Simulation summary

When a 1T-HfS2-monolayer-supported Ag4 cluster (unreacted on the surface) is calculated with DFT-PBEsol (remark: the same calculation in r2SCAN+rVV10 missed its lab check), the energy of the heaped or upright form less the flat-lying form is -0.75 eV.
We ran optB88-vdW//rev-vdW-DF2 on CH3CH(CH3)OH/TiN(100) with mixed N/Ti termination (remark: the same calculation in rev-vdW-DF2 missed its lab check) and found that its adsorption energy (negative if bound) is -0.92 eV and its formation energy (against CH4(g), H2O(g) and H2(g)) is 1.20 eV.
We ran LC-ωPBE-D3(BJ)/SMD//B3LYP-D4 on the aqueous-phase attack of the HF2⁻ ion that cleaves the Si–N bond of Si(NHSiH3)(NH2)2-NHSiH3 (a cluster representing silicon nitride) (3 additional explicit H₂O, etchant at 1 mol L⁻¹, associative reaction path) (remark: this method missed its lab check) and found that its Gibbs energy of the reactant complex relative to the separated reactants (25 °C) is 18.8 kJ/mol, its Gibbs energy of the first transition state relative to the separated reactants (Si-F forms, 25 °C) is 32.4 kJ/mol, its Gibbs energy of the first intermediate relative to the separated reactants (adduct, 25 °C) is -21.2 kJ/mol, its Gibbs energy of the second transition state relative to the separated reactants (2 H transfers, 25 °C) is 38.4 kJ/mol, its Gibbs energy of the second intermediate relative to the separated reactants (adduct, 25 °C) is 36.7 kJ/mol and its Gibbs energy of the third intermediate relative to the separated reactants (adduct, 25 °C) is 42.5 kJ/mol.
We ran rev-vdW-DF2 on the surface dissociation step IrF4* + * → IrF3* + F* on Al/Ir-terminated IrAl(110) (remark: this method missed its lab check; the saddle has no imaginary mode on a rigid slab; further bonds break past the saddle) and found that its activation barrier from the adsorbed reactant is 0.71 eV.